DFT results

With DFT (r2SCAN), we obtain for a neutral In vacancy defect (Vac_In) in Zr₆PtIn [Pm-3, #200] (32-site supercell) a mean outward shift of the defect site's first shell of neighbours of -0.003 Å and a largest shift of a host atom of 0.008 Å.
Calculations on a neutral Ga vacancy defect (Vac_Ga) (4-fold site) in Sr₂MgAg₄Ga₃ [P-4m2, #115] (30-site supercell) with DFT (r2SCAN) yield a mean outward shift of the defect site's first shell of neighbours of 0.118 Å and a largest shift of a host atom of 0.143 Å.
Calculations on neutral antisite Al on the Ga sublattice (Al_Ga) (site 3 of 4) in Ga₂AlPSb₂ [P1, #1] (36-site supercell) with DFT (PBEsol) yield a mean outward shift of the defect site's first shell of neighbours of 0.004 Å and a largest shift of a host atom of 0.015 Å.
With DFT (r2SCAN), we obtain for a neutral Sn-on-Rh antisite (9-fold site) in HfRhSn [P-62c] (36-atom cell) a mean outward shift of the defect site's first shell of neighbours of 0.139 Å and a largest shift of a host atom of 0.196 Å.
Calculations on neutral antisite Zr on the In sublattice (Zr_In) in Zr₂PdNi₃In₂ [P-4m2, #115] (32-site supercell) with DFT (r2SCAN) (remark: doubtful: the result may have an error that comes from the set-up or the analysis) yield a mean outward shift of the defect site's first shell of neighbours of -0.043 Å.
With hybrid DFT (HSE06), we obtain for neutral antisite Hg on the Se sublattice (Hg_Se) (site 2 of 3) in Hg₂Zn₃Se₅ [Cm, #8] (30-site supercell) a mean outward shift of the defect site's first shell of neighbours of 0.068 Å and a largest shift of a host atom of 0.805 Å.
Calculations on a neutral Te vacancy defect (Vac_Te) (site 2 of 4) in Sb₆S₂Te₇ [P-1, #2] (30-site supercell) with rVV10 yield a mean outward shift of the defect site's first shell of neighbours of -0.140 Å and a largest shift of a host atom of 0.618 Å.
With DFT (r2SCAN), we obtain for a neutral Ga vacancy defect (Vac_Ga) in PdGaO₂ [P6₃/mmc, #194] (32-site supercell) a mean outward shift of the defect site's first shell of neighbours of 0.109 Å and a largest shift of a host atom of 0.109 Å.
With DFT (r2SCAN), we obtain for a neutral K vacancy (13-fold site) in K2Na2SSe [P4mm] (24-atom cell) a mean outward shift of the defect site's first shell of neighbours of -0.046 Å and a largest shift of a host atom of 0.184 Å.
With DFT (r2SCAN), we obtain for a neutral Ba vacancy in BaCuSn [P63/mmc] (24-atom cell) a mean outward shift of the defect site's first shell of neighbours of 0.020 Å and a largest shift of a host atom of 0.103 Å.
With DFT (r2SCAN), we obtain for a neutral Zn vacancy defect (Vac_Zn) in ScPdZn₄ [F-43m, #216] (24-site supercell) a mean outward shift of the defect site's first shell of neighbours of -0.150 Å and a largest shift of a host atom of 0.182 Å.
Calculations on a neutral Sc vacancy defect (Vac_Sc) in Sc₂CoAl₃ [P6₃/mmc, #194] (36-site supercell) with DFT (r2SCAN) yield a mean outward shift of the defect site's first shell of neighbours of 0.000 Å and a largest shift of a host atom of 0.136 Å.